PrPtAl in P-62m; linear response in PBEsol; λep: 0.48
K2Mg3S4 in P2/c; r²SCAN, harmonic; softest optical mode frequency at the Γ point (r2SCAN, negative for an unstable mode): 43 1/cm; highest Γ-point phonon frequency without LO-TO splitting (r2SCAN): 418 1/cm; lowest cell-doubling phonon frequency (r2SCAN, negative if imaginary): 10 1/cm; r2SCAN most negative phonon frequency (0 if no imaginary modes): 0 1/cm; upper limit of the r2SCAN phonon spectrum: 437 1/cm; avg. phonon freq. (DFT, r2SCAN): 205 1/cm
melilite-type Sr₂ZnGe₂OS₆; r²SCAN+rVV10, harmonic; lowest cell-doubling phonon frequency (r2SCAN, negative if imaginary): 44 1/cm; highest Γ-point phonon frequency without LO-TO splitting (r2SCAN): 686 1/cm; softest optical mode frequency at the Γ point (r2SCAN, negative for an unstable mode): 63 1/cm; avg. phonon freq. (DFT, r2SCAN): 229 1/cm; r2SCAN ZPE: 42.5 meV/atom; upper edge divided by lower edge of the lowest-frequency gap in the r2SCAN phonon spectrum (set to 1 without a gap): 1.06
NiMnIn₂O₆ in P2₁/c, #14; hybrid DFT (HSE06); phonon mean-free-path at a normalised accumulated thermal conductivity of 0.5 at 300 K (Peierls–Boltzmann equation, HSE06): 23.9 nm; 4ph share of the total scattering rate of heat-carrying phonons at 300 K (HSE06 phonon BTE): 16.0 %